Within rev-vdW-DF2//r2SCAN+rVV10, the ligand transfer F* + SiBr4 → Br* + SiFBr3, which hands Br to a top Al atom (originally bonded to 3 O and 3 F) on (0001) surface of fluorinated α-Al<sub>2</sub>O<sub>3</sub>, 15.3 F atoms/nm² (surface unit cell of 1.37 nm²) (remark: not checked against measurements) is found to have an energy of adsorption before the reaction step (negative if bound) of -0.31 eV and a reaction energy from the separated reactants to the separated products, in the surface's lowest form found of 0.92 eV.

A freestanding 1.32 nm (101) film of Pt<sub>2</sub>Si [I4/mmm] (12-atomic-layer slab, both surfaces Pt-terminated, unrelaxed spacing of 0.82 Å to the subsurface Si layer, T = 300 K, transport along [010]) was studied in DFT (r2SCAN) (remark: not checked against measurements), where its ballistic conductance per unit width at E − E<sub>F</sub> = -0.2 eV equals 6.60 G₀/nm, its ballistic conductance per unit width at E − E<sub>F</sub> = -0.1 eV equals 6.31 G₀/nm, its ballistic conductance per unit width at E − E<sub>F</sub> = +0.1 eV equals 8.09 G₀/nm and its ballistic conductance per unit width at E − E<sub>F</sub> = +0.2 eV equals 8.29 G₀/nm.

Within RPBE on r2SCAN geometries, Na diffusion by exchange with a vacancy in Ru<sub>2</sub>Al<sub>3</sub> [I4/mmm] (Ru-site species + V_Ru pair, chemical-potential range cut off by elemental precipitation or spontaneous vacancies, stability against other compounds not imposed) (remark: the same calculation in r2SCAN missed its lab check; an upper bound; diffusion in real samples may be far faster) is found to have a Q with thermal equilibrium vacancies (Ru-rich limit) of 4.75 eV and a Q with thermal equilibrium vacancies (Al-rich limit) of 3.06 eV.

Within r2SCAN+rVV10, the band of the rock of CH3 bonded to C (mixed with the rock of CH2 bonded to C and N; the highest in wavenumber of 3 such; one mode per cell) at the reacting site after the step O-H* + SiMe3(NEt2) → O-SiMe2(NEt2)* + CH4 on low-cristobalite SiO<sub>2</sub>(101) (single-silanol coverage: 4.9 nm⁻²) (1.6 nm² supercell) (remark: not checked against measurements; the product may have lower forms) is found to have an IR band intensity per simulation cell (electric field along the surface normal) of 0.6 km/mol.

Within r2SCAN+rVV10, the reaction SiCl3* + H* → SiCl2* + HCl(g) (elimination from an adsorbed fragment; the group's Cl leaves with the other site's H) at two neighbouring atoms of a step's edge (Si-SiCl3 and Si-H) on otherwise hydrogen-terminated Si(001) 2x1 surface with non-rebonded SB-type steps (surface cell area 4.73 nm²) (remark: not checked against measurements) is found to have a ΔE<sub>r</sub> at the best site identified, products at infinite separation of 2.34 eV.

A Ga atom (bonded to 5 O; to 4 O without the defect; 2.40 Å from the defect) at interstitial H (charge -1; as a hydroxyl; nearest metals Ga at 2.4 Å, Ga at 2.4 Å, Ga at 2.5 Å, In at 2.6 Å and Ga at 3.1 Å) in amorphous In-Ga oxide (In:Ga = 1:2) was studied in DFT (r2SCAN) (remark: not checked against measurements; a learned potential made the glass; metals trap two of the electrons, and in HSE06 such forms are almost never as stable as charge +1; includes a lasting rearrangement of the glass; without the cell's charged background, about 0.2 eV higher per unit of positive charge; with the core hole its sign may differ), where its initial-state Ga 1s core-level shift (CLS) from the mean Ga binding energy in the defect-free film equals 0.05 eV and its initial-state Ga 1s core-level binding energy shift relative to the same atom in the defect-free structure equals -0.42 eV.

Within HSE06 on r2SCAN geometries, heavily Pb-doped 4H-SiC (P6_3mc) with 2.78% substitution on the Si sublattice (1.3×10²¹ cm⁻³) (neutral dopant in a periodic supercell, hexagonal site with 4 C neighbors, undoped r2SCAN lattice parameters, 3m site symmetry, without SOC) (remark: not checked against measurements; another form is close in energy, and other methods may prefer it) is found to have a doping-induced valence band edge shift (aligned at the host cores) of 0.087 eV, a spectral weight retained by the valence band edge of 78 %, a Pb share of the VB edge of 6.3 %, a CBM energy of the doped crystal relative to the pristine CBM, after alignment at the host cores of 0.040 eV, a fraction of spectral weight preserved at the conduction band edge of 97 % and a projection of the CBM state onto Pb of 1.7 %.

an individual Sb adatom at the Hf(0001) B-step with triangular microfacets was studied in transition-state theory on RPBE with PBEsol's prefactor (remark: the same calculation in r2SCAN+rVV10 missed its lab check on barriers; the program warned about an electronic state; the prefactor is assumed, and may be tenfold off; only a scale, as the barrier is under 3 kT), where its k<sub>ex</sub>,down per path (T = 400 °C) equals 9.6e+10 s⁻¹.

Within rev-vdW-DF2, the reaction SiClI* → SiI* + Cl* on Mo/Si-terminated tetragonal MoSi2(110) is found to have a r(Cl···Si) of the scissile bond in the transition structure of 4.33 Å, a TS imaginary mode frequency with a frozen slab (absolute value) of 51 1/cm, a q<sub>ads</sub>(TS), net Bader charge of -0.87 e and a ZPE correction to the forward barrier of -0.01 eV.

The band of the O-C stretch of CH3 bonded to O (one mode per cell) at the reacting site before the step OMe* → H2C=O* + H* (earlier: OMe is adsorbed alone) on bare Mo(110) (1.1 nm² cell) was studied in rev-vdW-DF2, where its ⟨d⟩ of the stretching bonds equals 1.446 Å.

Within DD-PBE0 on HSE06 geometries, a Ca substitutional on Y complexed with a Zr substitutional on Y in bixbyite Y<sub>2</sub>O<sub>3</sub> (charge -1, spin 1/2, on the Y site with 6 O at a mean 2.28 Å and the Y site with 6 O at a mean 2.28 Å, about C1 symmetry, nucleus: Zr with 6 O at 2.14 to 2.29 Å, part of the defect and with the most spin) is found to have an integrated spin magnetization in the atom's Voronoi volume of 0.232 electrons.

one chlorine atom introduced into the amorphous TaC structure (in one cell, at the most stable site, with nearby atoms Ta 2.44, Ta 2.56, Ta 2.64, C 2.69 Å away, without zero-point energy) was studied in PBEsol on rescaled r2SCAN geometries (remark: not checked against measurements; a site's energy may be too low, if the glass itself settled; a most stable site has a host atom moved to another place, and a lower one may have been missed; a learned potential made the glass), where its dissolution energy per atom from gaseous Cl<sub>2</sub> at the most stable site equals 0.13 eV.